Computed values

Crystal & Theory & G$_{Hill}$ [GPa] & Polycrystalline Young's modulus (Hill) [GPa] & C$_{11}$ [GPa] & C$_{12}$ [GPa] & C$_{13}$ [GPa] & C$_{33}$ [GPa] & expt. \\
\hline
hexagonal close-packed ruthenium metal & PET-OMAD-S (machine-learned potential) & 191.7 & 480.9 & 583.2 & 177.1 & 194.7 & 635.9 & shear modulus 173 GPa (hcp), Young's modulus 417 GPa (cph), C11 562.6 GPa (hcp, single crystal, 298 K, adiabatic), C12 187.8 GPa (hcp), C13 168 GPa (hcp, 300 K), C33 624 GPa (hexagonal, single crystal, 298 K) \\